Ba2Mg4Sb3As (space group Cm) | LDA | E_mix (ref. BaMg2Sb2 and BaMg2As2, both P-3m1) 12.19 meV per atom